First-principles data

When a Ga atom (bonded to 4 O; 2.33 Å from the defect) at interstitial H (charge +1; as a hydroxyl; nearest metals Ga at 2.3 Å, Zn at 2.5 Å, Zn at 2.7 Å, In at 2.8 Å and In at 3.5 Å) in amorphous InGaZnO$_4$ cooled from the melt at 270 K/ps is calculated with DFT (r2SCAN) (remark: not checked against measurements; a learned potential made the glass; includes a lasting rearrangement of the glass; without the cell's charged background, about 0.2 eV higher per unit of positive charge; with the core hole its sign may differ), the initial-state Ga 1s binding energy relative to the average for gallium in the defect-free film is -0.02 eV and the initial-state Ga 1s core-level binding energy shift relative to the same atom in the defect-free structure is 0.18 eV. When interstitial K in α-quartz SiO2 (space group P3221) (net spin 0 μB at charge +1 and 1 μB at charge 0) is calculated with DD-r²SCAN (remark: one charge is never the lowest (negative U); such values missed their lab check), the E$_{rel}$ (q = +1, from the q = 0 geometry) is 3.60 eV. When Si at the Σ13 (431)[$\bar{1}$11] symmetric tilt grain boundary in bcc Mo (one solute atom per 1.01 nm²) is calculated with DFT (PBEsol) (remark: the same calculation in r2SCAN missed its lab check), the E$_{seg}$ at the most favorable segregation site, relative to a substitutional site in bulk Mo (negative if bound) is -0.70 eV. When Sr$_{Hf}$ in monoclinic hafnium oxide (net spin 2 μB at charge +2 and 1 μB at charge +1, in a metastable form at charge +2) is calculated with r²SCAN + one-dimensional multiphonon theory with HSE06 coupling (remark: one charge would lose its carrier to a band; depends on the cell's size; the host also self-traps holes; such values missed their lab check badly, and real capture can be far faster), the direct MPE hole capture cross section at 300 K (initial charge +1) is 2.8e-21 cm². When the reaction Ru(cymene)(chd)* + O* → Ru(cyclo[C(C(CH3)2)CHCHC(CH3)CHCH])(chd)* + OH* on Ru(10-11) (chd: 1,3-cyclohexadiene, cymene: p-cymene) is calculated with rev-vdW-DF2 (remark: this method missed its lab check), the E$_a$ relative to separately adsorbed reactants is 1.40 eV.